Computed values

ordered VW0.5Mo0.5Te4 (space group P-6m2, no. 187) by LDA+U → density of states within about 0.4 eV of the Fermi level 0.385 states/eV per atom, spin polarisation near the Fermi level 13.69 %, largest spin moment on one atom 1.821 μB
TiRu3O8 (space group Immm, no. 71) by LAK → density of states within about 0.4 eV of the Fermi level 0.615 states/eV per atom
Sc2Pt8GaSb (space group R3m) by DFT (PBE) → density of states within about 0.4 eV of the Fermi level 0.461 states/eV per atom
MgAl3B8 (space group Fmmm, no. 69) by optB88-vdW → density of states within about 0.4 eV of the Fermi level 0.107 states/eV per atom
PbSiGe2 (space group P1, no. 1), P1 order with 58% unlike pairs by r2SCAN meta-GGA → density of states within about 0.4 eV of the Fermi level 0.089 states/eV per atom, energy relative to the Cm order 20.46 meV/atom
Zr2TiMoSe8 (space group P2/m, no. 10) by SCAN (remark: doubtful: the average over energy may be far from the value at the Fermi level itself, and can even change the other way) → density of states within about 0.4 eV of the Fermi level 0.419 states/eV per atom
Bi8Se3P (space group P3m1, no. 156) by PBE+D3(BJ) → density of states within about 0.4 eV of the Fermi level 0.513 states/eV per atom
CoSn3 (space group P42/mnm, no. 136) by DFT (PBE) → density of states within about 0.4 eV of the Fermi level 0.926 states/eV per atom, spin polarisation near the Fermi level -29.05 %, largest spin moment on one atom 0.714 μB
CoAgNi2 (space group P6/mmm, no. 191), on the lattice of CoAgCu2 by DFT (PBE) → density of states within about 0.4 eV of the Fermi level 1.659 states/eV per atom, spin polarisation near the Fermi level -52.71 %, largest spin moment on one atom 1.885 μB
Co3Pd2 (space group I4/mmm, no. 139), spins alternating (110) planes by DFT (PBEsol) → density of states within about 0.4 eV of the Fermi level 2.059 states/eV per atom, largest spin moment on one atom 1.442 μB, energy relative to the ferromagnetic start 272.6 meV per Co atom
PtPdSi (space group F-43m, no. 216) by DFT (PBE) → density of states within about 0.4 eV of the Fermi level 0.415 states/eV per atom
ordered Zr1.5Ti1.5CN2 (space group Cm, no. 8), +2% uniaxial strain along [010] by DFT (PBEsol) → density of states within about 0.4 eV of the Fermi level 0.337 states/eV per atom, energy relative to the unstrained cell 5.453 meV/atom, uniaxial stress, positive in tension 8.099 GPa
antiperovskite Fe3GaC, no spin by DFT (PBEsol) → density of states within about 0.4 eV of the Fermi level 1.336 states/eV per atom, energy relative to the ferromagnetic start 45.17 meV per Fe atom
Fe3Al3Se4O4 (space group R3m, no. 160), on the lattice of Fe3Al3S4O4 by DFT (PBE) → density of states within about 0.4 eV of the Fermi level 0.405 states/eV per atom, spin polarisation near the Fermi level -19.75 %, largest spin moment on one atom 2.528 μB
V4CP2 (space group P-62m, no. 189) by DFT (PBE) → density of states within about 0.4 eV of the Fermi level 0.655 states/eV per atom
NbZr5N6 (space group C2/m, no. 12) by DFT-LDA → density of states within about 0.4 eV of the Fermi level 0.357 states/eV per atom